Ta substituting for Si at the (112)[1-10] symmetric tilt grain boundary in C11b MoSi2, substituting on the most open Si site, one solute atom per 0.82 nm²; DFT (r2SCAN) (remark: not checked against measurements); E_seg relative to a substitutional site in bulk MoSi₂ (negative if bound): -0.75 eV